compound	space group	system	method	surface energy per unit area [J m-2]
LaCuO3	P2_1/c	(100)-oriented surface, film thickness 12.8 Å	r²SCAN+D4	0.81